Computed values

Compound; Space group; Method; Result
Rb5SbO4F2; Amm2; r²SCAN; "effective electron mass in the b direction 0.52 m0; electron m* (∥ c) 0.56 m0; electron effective mass me* along the a direction 0.59 m0"
Y(SeO3)F; P2_1/m; r²SCAN; "CB effective mass me* at 27° from the a* direction 1.4 m0; effective electron mass in the b direction 1.4 m0; conduction-band effective mass at 27° from the c axis 4.5 m0"
AlP3O9; P-3c1; r²SCAN; "me* (∥ ab) 0.51 m0; electron m* (∥ c) 0.60 m0"
ZnP2S6; C2/c; r²SCAN; "electron effective mass me* at 24° to [101] 0.58 m0; electron effective mass me* at 20° to [10−1] 0.92 m0; effective electron mass in the b direction 1.5 m0"
C4H14Cl2N2Pd; P2_1/c; r2SCAN+rVV10; electron effective mass me* along the a direction 1.9 m0
CsB5O8; P2_1/c; r²SCAN; "effective electron mass in the b direction 0.49 m0; me* (2° from c*) 0.53 m0; electron effective mass along a direction 2° from [100] 0.68 m0"
BaAl2Se4; Cccm; r2SCAN+rVV10; "electron effective mass me* along the a direction 0.44 m0; electron m* (∥ c) 0.51 m0; effective electron mass in the b direction 0.87 m0"
Na2MgUSe4; P2/m; r2SCAN+rVV10; "electron effective mass me* along the a direction 2.3 m0; effective electron mass in the b direction 2.3 m0"
Sr5Ca3Mn7TiO24; Cm; r2SCAN+U; "electron m* (∥ c) 0.36 m0; electron effective mass me* along the a direction 0.57 m0; effective electron mass in the b direction 0.59 m0"
Na3PaSn2S6; C2/m; r²SCAN; electron effective mass along a direction 19° from [100] 46 m0
Na2Al2SnS6; C2/m; r²SCAN; "effective electron mass in the b direction 0.50 m0; CB effective mass me* at 8° from the a* direction 0.83 m0; conduction-band effective mass at 8° from the c axis 2.6 m0"
Tl2BiPuS4; P2/m; r2SCAN+rVV10; "electron effective mass me* at 5° to [101] 0.24 m0; effective electron mass in the b direction 0.27 m0; electron effective mass me* at 10° to [10−1] 1.5 m0"
K2Ce2NpS6; C2/m; r2SCAN+rVV10; "effective electron mass in the b direction 10 m0; electron effective mass along a direction 3° from [100] 30 m0"
C11H15Cl2NO2; P2_1; r2SCAN+rVV10; "effective electron mass in the b direction 2.7 m0; electron effective mass me* along the a direction 25 m0"
K2ZnGeS4; I-4; r2SCAN+rVV10; "me* (∥ ab) 0.46 m0; electron m* (∥ c) 0.54 m0"
K2HfTiO5; Cmc21; r²SCAN; "effective electron mass in the b direction 6.1 m0; electron effective mass me* along the a direction 7.6 m0"
TbAl3Cl12; P3_112; r2SCAN+rVV10; electron m* (∥ c) 36 m0
MgTe; P4/nmm; r2SCAN+rVV10; "me* (∥ ab) 0.40 m0; electron m* (∥ c) 0.62 m0"
LiHg2IO6; R-3; r²SCAN; "me* (∥ ab) 0.29 m0; electron m* (∥ c) 0.35 m0"
BaSr2Te3; Immm; r2SCAN+rVV10; "electron effective mass me* along the a direction 0.36 m0; electron m* (∥ c) 0.37 m0; effective electron mass in the b direction 0.38 m0"
Na10O3Br4; I4/mmm; r²SCAN; "me* (∥ ab) 0.34 m0; electron m* (∥ c) 0.35 m0"
HfP2O6Cl2; P-3m1; r2SCAN+rVV10; me* (∥ ab) 0.77 m0
Ba3HfSn2O9; P-3m1; r²SCAN; "me* (∥ ab) 0.30 m0; electron m* (∥ c) 0.39 m0"
NaAgCu2F8; I-4; r²SCAN; me* (∥ ab) 20 m0